{"compound": "the reaction Ru(tmm)(CO)3* → Ru(tmm)(CO)2* + CO* on Ru(0001) precovered with 7.5 NH per nm²", "system": "1.59 nm² cell, tmm: trimethylenemethane", "method": "rev-vdW-DF2", "remark": "the barrier may be too high, as the path starts above the reactants' lowest state; an earlier saddle may be higher", "ruthenium-carbon distance in the activated complex (bond being broken) [Å]": 2.88, "imaginary frequency of the transition state (magnitude, rigid slab) [cm^-1]": 83, "net QTAIM charge on the adsorbate in the transition state [e]": -0.99, "zero-point energy contribution to the forward activation barrier [eV]": 0.00}